| Formula | Symmetry | Case | Method | Volume per atom [A^3/atom] |
|---|---|---|---|---|
| tetragonal Li2RaGeSe4 | I-42m | -1.6% uniaxial strain parallel to [100] | DFT-HSE06 | 27 |